DFT results

Crystal & Symmetry & Case & Theory & Remark & Result \\
\hline
dissociation of adsorbed HfNF$_{2}$ into adsorbed HfNF and F on the Hf/N-terminated HfN(100) surface & - & - & rev-vdW-DF2 & this method puts whole depositions too far uphill & reaction energy with each species adsorbed separately 0.38 eV \\
O3 adsorbed on Ru(10-15) precovered with 8.9 O per nm² & - & 1.35 nm² cell & optB88-vdW//rev-vdW-DF2 & the same calculation in rev-vdW-DF2 missed its lab check on clean surfaces; an adsorbed state may be short-lived; it may split as it lands; the search may have missed a lower arrangement of the layer & adsorbate binding energy (negative = attractive) -2.66 eV; ΔΔE_ads vs. clean surface (positive = weaker binding) 1.42 eV \\
CH3NCH2 adsorbed on Si-terminated Mo3Si(110) precovered with 17.7 Si per nm² & - & 1.35 nm² cell & RPBE//rev-vdW-DF2 & the same calculation in rev-vdW-DF2 missed its lab check on clean surfaces; the search may have missed a lower arrangement of the layer & adsorbate binding energy (negative = attractive) -1.27 eV; ΔΔE_ads vs. clean surface (positive = weaker binding) -0.58 eV \\
La$_{2}$O$_{3}$(0001) (hexagonal, hydroxylated, 10.0 OH/nm²) & - & surface O atom (bonded to 2 H and La; donating an H bond to O; 0.7 Å above the adsorbate-free surface's top heavy atom) beside reacted SiHCl3 (split into Cl2HSi (on O) and Cl (on La)), surface concentration Γ = 0.83 nm⁻² & r2SCAN ΔSCF on r2SCAN+rVV10 geometries & its lab check passed, but had no case like this; one of several forms of this termination; the surface is metastable, as it has a lower form; the substrate's O line converged slowly; other products may be lower; a little less sure, as it converged slowly & O 1s relative binding energy (substrate line set to zero) 4.06 eV; ΔBE_final(O 1s) vs. substrate peak 2.15 eV \\
the aqueous cleavage of the Al-As bond of Al(OH)2(H2O)-AsH2 (a cluster model of AlAs) by water & - & 3 further explicit waters, in pure water, hydrolysis & B3LYP-D4/C-PCM & this method missed its lab check; the metal has fewer neighbors than in many solids, so may react far more easily than its film; the metal may hold too few waters; ωB97M-V's barriers on metals are below measured ones & increase in Gibbs energy at 25 °C across the pair of points setting the barrier in ωB97M-V 52.0 kJ mol⁻¹ \\
rutile germanium(IV) oxide & No. 136 & $\mathrm{W_{Ge}}$, charge +1, spin 1/2, about D2h symmetry, nucleus: O with 3 Ge at 1.85 to 1.92 Å, 4.51 Å from the atom with the most spin, mean of 4 alike & PBEsol on HSE06 geometries & - & a$_{iso}$(¹⁷O) -3.36 MHz; anisotropic ¹⁷O hyperfine coupling constant b (A∥ = a + 2b) -0.66 MHz; eQV_zz/h at the ¹⁷O nucleus 7.66 MHz; ∫(ρ↑ − ρ↓) dV over the atom's Voronoi cell 0.004 electrons \\
Cu (copper) & No. 225 & cleavage through a sheet of In on Cu sites in the (111) plane, 18.09 In atoms/nm² (1 per primitive in-plane cell), charge-neutral supercell, cleaved between atomic layers 2.06 Å apart & r2SCAN+rVV10 on r2SCAN geometries & not checked against measurements & change in unrelaxed cleavage energy per In atom with respect to the pristine crystal -0.69 eV; peak cohesive stress in unrelaxed cleavage, approximated by the stress at r2SCAN's peak-stress opening 9.07 GPa; relative change in cohesive strength vs. the pure crystal (estimated at the r2SCAN peak-stress separation) -62.3 % \\
β-Ga2O3 & C2/m & Ge on Ga's site next to Ti on Ga's site, charge +1, spin 1/2, on the Ga site with 4 O at a mean 1.84 Å and the Ga site with 6 O at a mean 2.00 Å, about C1 symmetry, nucleus: Ga with 4 O at 1.83 to 1.87 Å, 3.45 Å from the atom with the most spin & r2SCAN on HSE06 geometries & rough, as it's sensitive to the k-mesh; the isotropic part lacks core polarization; in a test radical the isotropic part was over 25% off the all-electron value & Fermi contact term for ⁶⁹Ga 18.4 MHz; ⁶⁹Ga anisotropic hyperfine parameter b (A∥ = a + 2b) 0.73 MHz \\
attack by two HF(aq) on the SiN_x model cluster Si(NH$_{2}$)$_{2}$(OH)-NH$_{2}$ with rupture of the Si–N bond & - & microsolvated by 3 additional H2O, c(preassociated etchant) = 1 mol/L, competing associative path, not the lowest path found & r2SCAN-D4/SMD//B3LYP-D4 & this method missed its lab check; ωB97M-V's Si-N barriers are far below those from measured etch rates & overall free-energy barrier ΔG‡ (25 °C, largest climb from the reactants or any earlier minimum) 50.4 kJ mol⁻¹ \\
amorphous In-Ga-Zn-O (In:Ga:Zn = 1:1:2) & - & In atom (bonded to 4 O at 2.03 to 2.21 Å), defect-free quenched configuration #8 & LAK on r2SCAN geometries & such values missed their lab check, which had only other elements; a learned potential made the glass & ¹¹⁵In quadrupole coupling C_Q (eQV_zz/h) -370 MHz \\
amorphous indium-gallium oxide (1:1 In:Ga) & - & O atom (neighbours Ga at 1.90 Å (which has 3 O), In at 2.10 Å (6 O), In at 2.17 Å (6 O); 2.13 Å from the defect) at an O vacancy (charge 0; the missing O was bonded to 1 In and 2 Ga; nearest metals Ga at 1.5 Å, Ga at 1.7 Å, In at 2.3 Å, In at 3.5 Å and In at 3.6 Å), broadened by 1 eV, energy scale aligned to the experimental peak of ZnO & LAK with a full core hole on r2SCAN geometries & not checked against measurements; a learned potential made the glass & maximum cross-section σ$_{max}$ of the 1st of 4 O K-edge absorption peaks 0.74 Mb; O K-edge XAS intensity at the top of peak 2 of 4 (as a cross section) 0.71 Mb; absolute height of the 3rd of 4 oxygen K-edge absorption peaks 0.77 Mb; O K-edge absorption cross section at the 4th of 4 peaks 0.33 Mb \\
Zr substituting for Ni at the Σ5 (210)[001] symmetric tilt grain boundary in CsCl-type NiAl & - & 88-site bicrystal (narrowest width 5.7 Å, GBs 14 Å apart) with one Zr per 0.37 nm² of GB, stretched normal to the GB plane at 0 K with the lateral cell vectors frozen & r2SCAN & not checked against measurements; a rearranged structure's, as it gave way in part first, so it may depend much on the loading steps; usually a few % past an instability & ideal tensile strength σ$_{max}$ (peak normal stress) 14.5 GPa \\